Calculated properties

[PBEsol + Kubo-Greenwood] ruthenium metal [#194], random distribution of V on the Ru sublattice, 3.1 defects per 100 lattice sites, static lattice, directionally averaged: residual electrical resistivity = 6.4 μΩ·cm, residual electrical resistivity normalized by defect concentration = 2.0 μΩ cm per % of sites
[r2SCAN] added V atom in a-Ta2N, relaxation started from the biggest holes in the network, averaged over sites (remark: a learned potential made the glass): Bader partial charge of vanadium at rest, not at the saddle point = 0.76 e, volume assigned to vanadium at rest by Bader partitioning of the charge density = 10.8 Å³, m_V at the local minimum = 0.1 μB, shortest V–X distance (X = any atom), relaxed geometry = 2.00 Å
[r2SCAN] indium zinc oxide (amorphous, 1 In per 5 Zn), In atom (bonded to 5 O; to 6 O without the defect; 2.53 Å from the defect) at an O vacancy (charge 0; the missing O was bonded to 1 In and 3 Zn; nearest metals Zn at 1.5 Å, Zn at 2.0 Å, Zn at 2.4 Å, In at 2.5 Å and Zn at 3.1 Å) (remark: not checked against measurements; a learned potential made the glass; with the core hole its sign may differ): initial-state In 1s core-level binding energy shift relative to the In average in the defect-free film = 0.12 eV, In 1s binding energy shift without final-state effects, relative to the same atom in the absence of the defect = 0.23 eV
[r2SCAN] HfZrO4 [Pc], La on Hf's site, net spin 3 μB at charge +2 and 2 μB at charge +1 (remark: the same atoms are lower as another defect; the spin is unsure; one charge would lose its carrier to a band; the host also self-traps holes; from an extrapolated curve; such barriers missed their lab check, and real ones can be far lower): Eb,p (classical, CC diagram, q = +1 before capture) = 0.32 eV, non-radiative hole-capture barrier by Marcus theory, starting from charge state +1 = 0.33 eV
[HSE06] 4H-silicon carbide [#186], complex formed by P at the Si position and the C vacancy, at the h site of Si and the k site of C, spin moment 1 μB in charge state 0 and 0 μB in charge state -1: trap level Et − Ev (0/-) = 2.39 eV, trap depth Ec − Et (0/-) = 0.75 eV
[HSE06 on r2SCAN geometries] amorphous 1:3:6 indium-gallium-zinc oxide, O atom (bonded to 1 In, 1 Ga and 1 Zn; 3.24 Å from the defect) at an O vacancy with one H 2.5 Å away (charge -1; as H on metal; the missing O was bonded to 1 Ga and 2 Zn; the metals nearest to the vacant site are Zn at 1.3 Å, Ga at 1.7 Å, Ga at 2.8 Å, Zn at 2.9 Å and Zn at 3.4 Å) (remark: such values missed their lab check; a learned potential made the glass; metals trap two of the electrons, and in HSE06 such forms are almost never as stable as charge +1): nuclear quadrupole coupling constant C_Q of ¹⁷O = 4.74 MHz
[r2SCAN] amorphous In-Ga-Zn oxide (In:Ga:Zn = 3:2:1), O atom (bonded to 1 In and 2 Ga; 2.65 Å from the defect) at an O vacancy holding one H (charge -1; as H on metal; the missing O was bonded to 1 In and 2 Ga; nearest metals Ga at 1.8 Å, In at 2.4 Å, Ga at 2.8 Å, In at 3.4 Å and Ga at 3.5 Å) (remark: not checked against measurements; a learned potential made the glass; it may ionize in a larger cell; metals trap two of the electrons, and in HSE06 such forms are almost never as stable as charge +1; without the cell's charged background, about 0.2 eV higher per unit of positive charge; with the core hole its sign may differ): initial-state O 1s core-level binding energy shift relative to the O average in the defect-free film = 0.31 eV, O 1s binding energy shift without final-state effects, relative to the same atom in the absence of the defect = 0.14 eV
[rev-vdW-DF2] Bi3 cluster on freestanding monolayer MoS2 with one in 16 top S atoms missing, putative global minimum, unreacted with the surface (remark: the same calculation in r2SCAN+rVV10 missed its lab check; each separated part has a vacancy of its own): per-atom dissociation energy of the supported cluster into isolated adatoms = -0.82 eV, energy required to detach a single atom from the cluster onto the bare surface as an isolated adatom = -0.64 eV
[ωB97M-V//r2SCAN+rVV10] RuO4 adsorbed on Si(111), with one Cl on each top Si atom, coverage 0.87 per nm², reacted: split into RuO2Cl (with Cl from the surface, on Si) and 2 × O (on Si), 2 Ru-O bonds opened (remark: not checked against measurements; other products may be lower): reactive adsorption energy E_ads vs. gas-phase adsorbate (more negative = stronger binding) = -7.74 eV
[rev-vdW-DF2] bare Al(111), ordered monolayer of the carboxylic acid C12H24O2 (R-COOH → RCOO* + ½ H2, R = undecyl), 3.63 molecules per nm², 1 per cell: tail gauche bond count = 0 per cell, average number of bonds to the surface = 2 per molecule, average O–Al bond length (molecule–surface) = 1.92 Å
[rev-vdW-DF2] solid Y(C13H28N3)3 (C13H28N3 has SMILES CC(C)N=C([N-]C(C)C)N(C(C)C)C(C)C), molecular crystal, space group P21/c, 4 formula units per primitive cell, hypothetical packing copied from the Ce analogue (remark: this method missed its lab check on differences between like compounds; this functional's sublimation energies depend on the pseudopotentials): electronic sublimation energy (no vibrational corrections) = 181.6 kJ mol⁻¹, estimated sublimation enthalpy ΔH_sub at 298 K (static ΔE_sub − 2RT) = 176.7 kJ mol⁻¹, negative of the intermolecular contribution to the lattice energy (−U_inter) = 189.8 kJ mol⁻¹, conformational energy change from the in-crystal to the relaxed gas-phase geometry = -8.1 kJ mol⁻¹
[PBEsol on HSE06 geometries] aluminum nitride, Mn at the Al position, charge +2, spin 1, about C3v symmetry, nucleus: Mn with 4 N at 1.80 to 1.81 Å, part of the defect and with the most spin (remark: transition-metal guests' couplings missed their lab check; the orbital term is left out, and may be large): isotropic hyperfine constant a of ⁵⁵Mn = -87.2 MHz, uniaxial hyperfine parameter b of manganese-55 (defined by A∥ = a + 2b) = 9.41 MHz
[r2SCAN+rVV10] (001)-(2×1) surface of Ge, clean away from the reaction site, reaction NH* → N* + H* (decomposition of an adsorbed fragment; the group's H moves to a surface Ge atom that is two bonds from its site) bridging the two atoms of one dimer (Ge and Ge), cell cross-section 2.56 nm² parallel to the surface (remark: not checked against measurements; a state with two lone dangling bonds may have a lower, spin-polarized form; other bonds change too; the surface rearranged as it relaxed): reaction energy ΔE = 0.59 eV
[PBE0-D3(BJ)//ωB97X-D3(BJ)] reaction of Rh(C5H7O2)(cod) with SiH2I2 in the gas phase to give Rh(cod)I and SiH2IOC(CH3)(CHC(CH3)(O)), acac: acetylacetonate, cod: 1,5-cyclooctadiene (remark: not checked against measurements): enthalpy change from reactants to products at 298 K = 22.0 kJ mol⁻¹
[HSE06] rhombohedral barium titanium oxide, Cd at the Ti position, atoms exchanged with reservoirs of the pure elements (remark: a hybrid suits this metal reservoir poorly; not checked against measurements): defect formation energy with EF halfway between the VBM and CBM = 7.38 eV, stable charge state q at midgap EF = -2 e, ΔEf(q = 0) with the Fermi energy at the VBM = 9.68 eV, ΔEf(q = -2) with the Fermi energy at the VBM = 11.54 eV
[LAK ΔSCF on r2SCAN geometries] gallium zinc oxide (amorphous, 2 Ga per 1 Zn), O atom (of a hydroxyl; neighbours Ga at 1.87 Å (which has 4 O), Ga at 1.96 Å (3 O); H at 0.969 Å; 0.97 Å from the defect) at an O vacancy holding two H (charge +2; as one H on metal and a hydroxyl; the missing O was bonded to 2 Ga and 1 Zn; nearest metals Ga at 1.8 Å, Ga at 1.9 Å, Zn at 3.2 Å, Ga at 3.4 Å and Ga at 3.5 Å) (remark: a learned potential made the glass; without the cell's charged background, about 0.2 eV higher per unit of positive charge): O 1s XPS binding energy shift vs. the mean over O atoms in the defect-free film = 2.12 eV
[HSE06] interstitial O near the interface of amorphous Al2O3 on amorphous InGaZnO4, 4.1 Å into the amorphous InGaZnO4 from interface 2, bonded to 1 Ga + 1 O + 1 Zn at charge 0, bonded to 1 Al + 2 In + 1 Zn at charge -2 (remark: one site in one model; its depth differs with its charge): net spin moment, q = -2 = 0.00 μB, d(O–Al), shortest bond of the O atom, q = -2 = 1.901 Å, IAO charge on the oxygen atom (q = -2) = -0.98 e
[r2SCAN] near-interface O vacancy at SiO2 on fully relaxed Si0.75Ge0.25(001), a-SiO2, distance to interface 1: 0.0 Å, site coordination: 2 Si, EF = E_VBM(Si0.75Ge0.25), reference: O2 molecule (remark: one site in one model; not checked against measurements): E^f (q = 0) = 4.67 eV
[DD-r2SCAN] gallium antimonide, complex formed by the Sb vacancy and a H interstitial defect, most stable configuration of each charge state (remark: not checked against measurements): lowest eigenvalue of the elastic dipole tensor in charge state +2, with the Fermi level at the VBM (positive for lattice expansion) = 5.3 eV, intermediate principal value of the elastic dipole tensor (positive = expansive) for charge state +2, Fermi level at the VBM = 6.2 eV, highest principal component of the elastic dipole tensor, P_max (charge state +2, Fermi level at the valence band maximum, positive for expansion of the host) = 6.2 eV
[HSE06 on r2SCAN geometries] amorphous Ga2O3, Ga atom (bonded to 4 O; to 5 O without the defect; 3.89 Å from the defect) at an O vacancy holding one H (charge +1; as H on metal; the missing O was bonded to 3 Ga; nearest metals Ga at 1.9 Å, Ga at 2.2 Å, Ga at 2.2 Å, Ga at 3.2 Å and Ga at 3.4 Å) (remark: such values missed their lab check; a learned potential made the glass): gallium-71 quadrupolar coupling C_Q = 11.2 MHz
[LAK on r2SCAN geometries] gallium zinc oxide (amorphous, 5 Ga per 1 Zn), Ga atom (bonded to 4 O; 3.74 Å from the defect) at interstitial H (charge -1; as H on metal; nearest metals Zn at 1.7 Å, Ga at 1.7 Å, Zn at 2.8 Å, Ga at 3.1 Å and Ga at 3.1 Å) (remark: such values missed their lab check; a learned potential made the glass; usually not the lowest form at this charge): gallium-71 quadrupolar coupling C_Q = 9.8 MHz
[BEEF-vdW on rescaled rev-vdW-DF2 geometries] Zr at one N site 0.8 Å deep in the N-terminated ε-TaN(10-11) slab, optimized geometry has Zr off its nominal site (remark: the same calculation in rev-vdW-DF2 missed its lab check on pure metals; reference state: metastable, as a structure with a displaced host atom lies over 1 eV lower): segregation energy relative to the equivalent site 4.8 Å below the surface (negative if this site is favored) = -8.62 eV
[r2SCAN] V_O–2F complex near the a-Al2O3/β-Ga2O3(-201) interface, depth 1.1 Å in β-Ga2O3 (from interface 1) (remark: one site in one model; includes a wider rearrangement of the stack; not checked against measurements): binding energy (positive if bound) relative to 2 separate atoms of interstitial F 4.5 Å into the β-Ga2O3 (Fermi level at the VBM of β-Ga2O3) = 8.06 eV
[PBEsol] silicon dioxide [#92], α-cristobalite type, uniaxial-stress tension in the [100] direction, remaining stresses relaxed (remark: the structure may change to another form before the highest stress): tensile stress (true) at 17.5% extension = 19.5 GPa, tensile stress (true) at 20% extension = 23.4 GPa, tensile stress (true) at 22.5% extension = 27.2 GPa, tensile stress (true) at 25% extension = 31.1 GPa, tensile stress (true) at 27.5% extension = 34.8 GPa, tensile stress (true) at 30% extension = 38.4 GPa